First-principles data

* Te + Cs system (two neutral atoms in free space), state: lowest found, ratio: interaction energy / unscreened nuclear repulsion energy: scalar-relativistic r²SCAN (remark: not checked against measurements) screening function Φ(R = 2.4 Å) 2.9e-05, screening function Φ(R = 2.6 Å) -6.72e-05, screening function Φ(R = 2.8 Å) -0.000126
* Na + Zn system (two neutral atoms in free space), state: lowest found, ratio: interaction energy / unscreened nuclear repulsion energy: scalar-relativistic r²SCAN (remark: not checked against measurements) screening function Φ(R = 0.15 Å) 0.348, screening function Φ(R = 0.2 Å) 0.266, screening function Φ(R = 0.25 Å) 0.213, screening function Φ(R = 0.3 Å) 0.168, screening function Φ(R = 0.35 Å) 0.132, screening function Φ(R = 0.4 Å) 0.105
* H + Hg system (two neutral atoms in free space), state: lowest found, ratio: interaction energy / unscreened nuclear repulsion energy: scalar-relativistic r²SCAN (remark: not checked against measurements) screening function Φ(R = 0.7 Å) 0.0274, screening function Φ(R = 0.8 Å) 0.0185, screening function Φ(R = 0.9 Å) 0.0124, screening function Φ(R = 1 Å) 0.00806, screening function Φ(R = 1.1 Å) 0.00496, screening function Φ(R = 1.2 Å) 0.00278
* Ca + Ba system (two neutral atoms in free space), state: lowest found, ratio: interaction energy / unscreened nuclear repulsion energy: scalar-relativistic r²SCAN (remark: not checked against measurements) screening function Φ(R = 0.25 Å) 0.175, screening function Φ(R = 0.3 Å) 0.135, screening function Φ(R = 0.35 Å) 0.106, screening function Φ(R = 0.4 Å) 0.0856, screening function Φ(R = 0.45 Å) 0.0703, screening function Φ(R = 0.5 Å) 0.0581
* an isolated pair of neutral Te and Ir atoms, lowest electronic state found, the interaction energy over the bare nuclei's repulsion: scalar-relativistic r²SCAN (remark: not checked against measurements) screening function Φ(R = 0.9 Å) 0.00786, screening function Φ(R = 1 Å) 0.00553, screening function Φ(R = 1.1 Å) 0.00390
* Li + Ne system (two neutral atoms in free space), state: lowest found, ratio: interaction energy / unscreened nuclear repulsion energy: scalar-relativistic r²SCAN (remark: not checked against measurements) screening function Φ(R = 1.2 Å) 0.00958, screening function Φ(R = 1.3 Å) 0.00632, screening function Φ(R = 1.4 Å) 0.00421, screening function Φ(R = 1.5 Å) 0.00287, screening function Φ(R = 1.6 Å) 0.00202, screening function Φ(R = 1.8 Å) 0.00116
* Si + W system (two neutral atoms in free space), state: lowest found, ratio: interaction energy / unscreened nuclear repulsion energy: scalar-relativistic r²SCAN (remark: not checked against measurements) screening function Φ(R = 0.25 Å) 0.162, screening function Φ(R = 0.3 Å) 0.124, screening function Φ(R = 0.35 Å) 0.0966, screening function Φ(R = 0.4 Å) 0.0768, screening function Φ(R = 0.45 Å) 0.0615, screening function Φ(R = 0.5 Å) 0.0493
* an isolated pair of neutral Cd and Xe atoms, lowest electronic state found, the interaction energy over the bare nuclei's repulsion: scalar-relativistic r²SCAN (remark: not checked against measurements) screening function Φ(R = 1.4 Å) 0.00217, screening function Φ(R = 1.5 Å) 0.00161, screening function Φ(R = 1.6 Å) 0.00121, screening function Φ(R = 1.8 Å) 0.000691, screening function Φ(R = 2 Å) 0.000404, screening function Φ(R = 2.2 Å) 0.000242
* an isolated pair of neutral Ga and Xe atoms, lowest electronic state found, the interaction energy over the bare nuclei's repulsion: scalar-relativistic r²SCAN (remark: not checked against measurements) screening function Φ(R = 1.3 Å) 0.00309, screening function Φ(R = 1.4 Å) 0.00232, screening function Φ(R = 1.5 Å) 0.00174, screening function Φ(R = 1.6 Å) 0.00131, screening function Φ(R = 1.8 Å) 0.000740, screening function Φ(R = 2 Å) 0.000416
* Mg + V system (two neutral atoms in free space), state: lowest found, ratio: interaction energy / unscreened nuclear repulsion energy: scalar-relativistic r²SCAN (remark: not checked against measurements; r2SCAN's free V atom has a configuration that isn't the lowest in CCSD(T)) screening function Φ(R = 0.8 Å) 0.0299, screening function Φ(R = 0.9 Å) 0.0226, screening function Φ(R = 1 Å) 0.0163, screening function Φ(R = 1.1 Å) 0.0117, screening function Φ(R = 1.2 Å) 0.00837, screening function Φ(R = 1.3 Å) 0.00611
* Mn + I system (two neutral atoms in free space), state: lowest found, ratio: interaction energy / unscreened nuclear repulsion energy: scalar-relativistic r²SCAN (remark: not checked against measurements) screening function Φ(R = 2.2 Å) -0.000244
* an isolated pair of neutral Al and Se atoms, lowest electronic state found, the interaction energy over the bare nuclei's repulsion: scalar-relativistic r²SCAN (remark: not checked against measurements) screening function Φ(R = 2 Å) -0.00117
* homonuclear pair of neutral copper atoms in isolation, state: lowest found, ratio: interaction energy / unscreened nuclear repulsion energy: scalar-relativistic r²SCAN (remark: not checked against measurements) screening function Φ(R = 2 Å) -0.000334
* an isolated pair of neutral Se and La atoms, lowest electronic state found, the interaction energy over the bare nuclei's repulsion: scalar-relativistic r²SCAN (remark: not checked against measurements) screening function Φ(R = 0.3 Å) 0.119, screening function Φ(R = 0.35 Å) 0.0946, screening function Φ(R = 0.4 Å) 0.0741, screening function Φ(R = 0.45 Å) 0.0588, screening function Φ(R = 0.5 Å) 0.0478, screening function Φ(R = 0.6 Å) 0.0329
* Na + Sb system (two neutral atoms in free space), state: lowest found, ratio: interaction energy / unscreened nuclear repulsion energy: scalar-relativistic r²SCAN (remark: not checked against measurements) screening function Φ(R = 0.5 Å) 0.0669, screening function Φ(R = 0.6 Å) 0.0462, screening function Φ(R = 0.7 Å) 0.0333, screening function Φ(R = 0.8 Å) 0.0245, screening function Φ(R = 0.9 Å) 0.0174, screening function Φ(R = 1 Å) 0.0121
* Sc + Ru system (two neutral atoms in free space), state: lowest found, ratio: interaction energy / unscreened nuclear repulsion energy: scalar-relativistic r²SCAN (remark: not checked against measurements) screening function Φ(R = 0.25 Å) 0.180, screening function Φ(R = 0.3 Å) 0.144, screening function Φ(R = 0.35 Å) 0.113, screening function Φ(R = 0.4 Å) 0.0901, screening function Φ(R = 0.45 Å) 0.0729, screening function Φ(R = 0.5 Å) 0.0596
* an isolated pair of neutral Rb and Pt atoms, lowest electronic state found, the interaction energy over the bare nuclei's repulsion: scalar-relativistic r²SCAN (remark: not checked against measurements) screening function Φ(R = 0.35 Å) 0.0826, screening function Φ(R = 0.4 Å) 0.0650, screening function Φ(R = 0.45 Å) 0.0515, screening function Φ(R = 0.5 Å) 0.0406, screening function Φ(R = 0.6 Å) 0.0259, screening function Φ(R = 0.7 Å) 0.0175
* Na + Kr system (two neutral atoms in free space), state: lowest found, ratio: interaction energy / unscreened nuclear repulsion energy: scalar-relativistic r²SCAN (remark: not checked against measurements) screening function Φ(R = 1.1 Å) 0.0104, screening function Φ(R = 1.2 Å) 0.00814, screening function Φ(R = 1.3 Å) 0.00638, screening function Φ(R = 1.4 Å) 0.00493, screening function Φ(R = 1.5 Å) 0.00376, screening function Φ(R = 1.6 Å) 0.00283
* an isolated pair of neutral Tc and In atoms, lowest electronic state found, the interaction energy over the bare nuclei's repulsion: scalar-relativistic r²SCAN (remark: not checked against measurements; r2SCAN's free Tc atom has a configuration that isn't the lowest in CCSD(T)) screening function Φ(R = 1.1 Å) 0.00545, screening function Φ(R = 1.2 Å) 0.00394, screening function Φ(R = 1.3 Å) 0.00283, screening function Φ(R = 1.4 Å) 0.00204, screening function Φ(R = 1.5 Å) 0.00144, screening function Φ(R = 1.6 Å) 0.000997
* Cd + La system (two neutral atoms in free space), state: lowest found, ratio: interaction energy / unscreened nuclear repulsion energy: scalar-relativistic r²SCAN (remark: not checked against measurements) screening function Φ(R = 0.35 Å) 0.0865, screening function Φ(R = 0.4 Å) 0.0690, screening function Φ(R = 0.45 Å) 0.0557, screening function Φ(R = 0.5 Å) 0.0455, screening function Φ(R = 0.6 Å) 0.0302, screening function Φ(R = 0.7 Å) 0.0207
* B + Ni system (two neutral atoms in free space), state: lowest found, ratio: interaction energy / unscreened nuclear repulsion energy: scalar-relativistic r²SCAN (remark: not checked against measurements) screening function Φ(R = 0.35 Å) 0.137, screening function Φ(R = 0.4 Å) 0.112, screening function Φ(R = 0.45 Å) 0.0918, screening function Φ(R = 0.5 Å) 0.0748, screening function Φ(R = 0.6 Å) 0.0482, screening function Φ(R = 0.7 Å) 0.0300
* Li + C system (two neutral atoms in free space), state: lowest found, ratio: interaction energy / unscreened nuclear repulsion energy: scalar-relativistic r²SCAN (remark: not checked against measurements) screening function Φ(R = 0.05 Å) 0.754, screening function Φ(R = 0.07 Å) 0.683, screening function Φ(R = 0.1 Å) 0.598, screening function Φ(R = 0.125 Å) 0.540, screening function Φ(R = 0.15 Å) 0.490, screening function Φ(R = 0.2 Å) 0.404
* He + Cu system (two neutral atoms in free space), state: lowest found, ratio: interaction energy / unscreened nuclear repulsion energy: scalar-relativistic r²SCAN (remark: not checked against measurements) screening function Φ(R = 2 Å) 0.000582, screening function Φ(R = 2.2 Å) 0.000430, screening function Φ(R = 2.4 Å) 0.000311, screening function Φ(R = 2.6 Å) 0.000219, screening function Φ(R = 2.8 Å) 0.000152
* an isolated pair of neutral Ru and In atoms, lowest electronic state found, the interaction energy over the bare nuclei's repulsion: scalar-relativistic r²SCAN (remark: not checked against measurements) screening function Φ(R = 2.4 Å) -0.000140